Formula; Space group; Case; Functional; Remark; Result; measured
TaMoN2; P-3m1; -; PET-OMat-S (machine-learned potential); -; elastic stiffness coefficient c44 269.0 GPa; -
trigonal InGaPSb (11-20); P3m1, No. 156; 8.4 Å slab; PBE; -; electron affinity (EA) 3.7 eV; -
cubic AlP (110); -; 11.7 Å slab; PBEsol; -; VBM depth below vacuum 5.7 eV; -
orthorhombic WMo4C5; Amm2, No. 38; neutral point defect Vac_C (site 1 of 3), 30 atoms per supercell, pure elements as reference; SevenNet-l3i5 (machine-learned potential); -; defect formation enthalpy ΔHf 1.6 eV; -
Mg2HgZnO4; Amm2; (010) surface, 15.9 Å film; PBE+D3; -; VBM depth below vacuum 5.6 eV; -
tetragonal Y2VPO8; I-4m2, No. 119; -; r²SCAN; -; mean atomic volume 13 Å³ per atom; -
tetragonal TaRu2Al; P4/mmm, No. 123; -; PBE; without LO-TO splitting; ω_max(Γ) 352 1/cm; -
orthorhombic perovskite NaSbO3; -; -; PBE; -; formation energy from the elements -1.6 eV/atom; -
monoclinic Sc3In2GaN6; C2/m, No. 12; -; r²SCAN; -; formation energy from the elements -1.0 eV/atom; -
trigonal Sn2SSe3; P-3m1, No. 164; -; PBE+D3(BJ); -; computed Eg^dir 0.810 eV; -
AlN (10-10); -; 10.8 Å slab; PBE+D3; -; electron affinity (EA) 2.9 eV; AlN (P63mc): electron affinity = 1.9 eV
trigonal PtPdNi2Si2 (11-20); P3m1, No. 156; 3.9 Å slab; r²SCAN; -; work function φ 4.6 eV; -
monoclinic NbVO5 (010); Cm, No. 8; 5.5 Å slab; r²SCAN; -; VBM depth below vacuum 6.9 eV; -
orthorhombic Ru2Cl3Br3; Amm2, No. 38; point defect S_Br (site 1 of 2), 16.7% S-doped; rVV10; doubtful: the average over energy may be far from the value at the Fermi level itself, and can even change the other way; mean density of states in a window of roughly ±0.4 eV centred on EF 0.662 states/eV per atom; -
orthorhombic Pb3Hf3N8; Imm2, No. 44; point defect S_N (site 4 of 4), 1 in every 16 substituted; r²SCAN; doubtful: it includes the strain energy of another functional's geometry; substitutional energy -0.7 eV; -
AlV; P-6m2; (11-20) surface, 6.8 Å film; PBEsol; -; surface energy γ 2.1 J m⁻²; -
rutile-type RuO2 (001); -; 7.8 Å slab; PBE; -; "⟨dNN⟩ 1.899 angstrom; height difference between the highest and lowest nuclei in the film 6.074 angstrom; smallest interatomic separation 1.845 angstrom"; -
orthorhombic BaSrTi2O6; Amm2, No. 38; point defect F_O (site 2 of 4), 8.33% F-doped; HSE03; doubtful; "total spin magnetic moment of the cell 0.250 μ_B; largest atomic spin magnetic moment 0.071 μ_B"; -
Cs2PtCl3F3; Fmm2; -; r²SCAN; doubtful: two programs disagree under PBEsol; cell length a 9.217 angstrom; -
monoclinic Bi3SbSe3Te3; Pm, No. 6; two-dimensional (2D) nanosheet, 1-layer slab; LDA; doubtful: it includes the strain energy of another functional's geometry; formation energy from the elements -0.2 eV/atom; -
MoGe2; Pnma; (100) surface, 9.5 Å film; PBE; doubtful: it includes the strain energy of another functional's geometry; surface energy γ 1.7 J m⁻²; -
rhombohedral Y2Sc3N5; R-3m, No. 166; neutral point defect Vac_N (site 2 of 3), 30 atoms per supercell, pure elements as reference; PET-OMat-S+D3(BJ) (machine-learned potential); -; defect formation enthalpy ΔHf 3.6 eV; -
Nb6AlSb; Pm-3; Pb substituting for Al, 25% Pb; PBE; doubtful; mean density of states in a window of roughly ±0.4 eV centred on EF 0.977 states/eV per atom; -
hexagonal HfSSe; P-6m2, No. 187; point defect Cl_Se, 1 in every 8 substituted; PBE+D3(BJ); doubtful; mean density of states in a window of roughly ±0.4 eV centred on EF 0.267 states/eV per atom; -